HSE06 run on (0001)-oriented Mg4PdAu2 surface [R-3m, No. 166], 14.6 Å thin film (remark: doubtful: it includes the strain energy of another functional's geometry) finished: surface energy = 0.8 J/m²
HSE06 run on lithium indium tungstate [C2/c, No. 15], Zn(Li) defect, 1-in-4 replacement (remark: doubtful: it includes the strain energy of another functional's geometry) finished: substitution energy = 2.9 eV
vdW-DF-C09 run on LaGa2Ge2 [P-3m1] finished: density of states within about 0.4 eV of the Fermi level = 0.345 states/eV per atom
r2SCAN run on (110)-oriented CsFe2Se3 surface [Cmcm, No. 63], 14.8 Å thin film (remark: doubtful: it includes the strain energy of another functional's geometry) finished: surface energy = 0.1 J/m²
MS2 run on (001)-oriented rock-salt sodium chloride surface, 8.4 Å thin film finished: surface energy = 0.2 J/m²; vs experiment: surface energy 0.3 J/m² ((001) face, extrapolated to 0 K, cleavage or contact angle)
r2SCAN run on (110)-oriented Y3ScIn4 surface [P4/mmm, No. 123], 5.1 Å thin film finished: work function = 3.5 eV
PBEsol run on (100)-oriented ThRuSi3 surface [I4mm, No. 107], 4.2 Å thin film finished: surface energy = 1.7 J/m²
r2SCAN run on (101)-oriented Ir2AuZn3 surface [P4/mmm, No. 123], 11.6 Å thin film finished: work function = 4.4 eV
r2SCAN run on La2Au4Ag3, (001)-oriented film, thickness ≈ 7 Å, indices referred to the ordered cell, Pt substituted for the outermost Au (remark: doubtful) finished: density of states within about 0.2 eV of the Fermi level = 0.448 states/eV per atom
HSE06 run on CsKPdH4 [I-4m2] finished: computed widest gap near the Fermi level = 3.607 eV, computed gap between filled and empty levels = 3.607 eV
r2SCAN+rVV10 run on Nb5Si3 [Fmmm], Pb substituting for Nb (4-fold site), 1 in 20 finished: substitution energy = 5.1 eV
PBEsol+DMFT run on HfNbMn2 [Fm-3m, No. 225] finished: largest lasting moment of a d shell in the paramagnet = 0.292 μB, largest instantaneous moment of a d shell = 1.882 μB, mass enhancement of the quasiparticles = 1.370
PBEsol run on Pt2B, (10-11)-oriented film, thickness ≈ 10 Å, Pd substituted for the outermost Pt finished: density of states within about 0.2 eV of the Fermi level = 0.340 states/eV per atom
r2SCAN run on Ca2MgPd3Sb4 [P-4m2, No. 115], neutral Ca(i) defect, 30 atoms per supercell finished: largest shift of a host atom = 1.992 Å
r2SCAN run on (110)-oriented Sr3Zn2Sn4 surface [C2/m, No. 12], 8.7 Å thin film finished: density of states within about 0.2 eV of the Fermi level = 0.444 states/eV per atom
PBEsol run on BaAg2Al [P6_3/mmc, No. 194] finished: volume = 26 Å³ per atom
PBEsol run on TaCo2NiSi5, (11-20)-oriented film, ~8 Å thick, indexed on the ordered crystal's axes finished: computed band gap = 0.0 eV
rev-vdW-DF2 run on (11-20)-oriented TaNbCN surface [P3m1, No. 156], 4.5 Å thin film finished: density of states within about 0.2 eV of the Fermi level = 0.675 states/eV per atom
r2SCAN run on Sc6As2Se3S [C2, No. 5] finished: density = 4.766 g/cm³, mean distance to the nearest neighbour = 2.655 Å, lattice constant a = 6.642 Å, lattice constant b = 11.52 Å, lattice constant c = 6.646 Å, β of the conventional cell = 109.4 °
r2SCAN run on WMo2Ge6 [Fmmm], (100) surface, 4.7 Å film finished: surface energy = 1.7 J/m²
HSE06 run on Hf2PdCu2 [P4/mbm, No. 127], Cd(Pd) defect, 1-in-6 replacement finished: density of states within about 0.4 eV of the Fermi level = 0.594 states/eV per atom
HSE06 run on In3Al3P2As4 [P3m1, No. 156], Si(P) defect (next to 4 Al), 1-in-6 replacement (remark: doubtful: it includes the strain energy of another functional's geometry) finished: substitution energy = 2.5 eV
HSE06 run on SrRuCuO5 [C2/c], neutral Ru-on-Cu antisite, 32-atom cell, from the pure elements (remark: doubtful: it includes the strain energy of another functional's geometry) finished: formation energy = -2.8 eV
PBEsol run on monoclinic Nb6C5, Cd(Nb) defect (site 2 of 2), 1-in-18 replacement finished: substitution energy = 4.7 eV